{"compound": "MoSSe", "space_group": "P-6m2", "system": "neutral molybdenum vacancy defect (next to 6 S), simulation box of 24 atoms", "method": "SCAN", "remark": "doubtful: the moment doesn't fit the electron count, so bands are partly filled on this k-mesh", "net spin moment of the cell [μB]": 2.708, "largest spin moment on one atom [μB]": 0.243}
{"compound": "2H-MoSe2", "system": "niobium substitutional on molybdenum, doped with 25% niobium and biaxially strained by +3% in the (0001) plane", "method": "PBE+D3(BJ)", "lattice constant a [Å]": 3.377, "lattice constant c [Å]": 12.56, "mean distance from the doped site to its 6 nearest neighbours [Å]": 2.587, "change in volume per atom [%]": -0.084}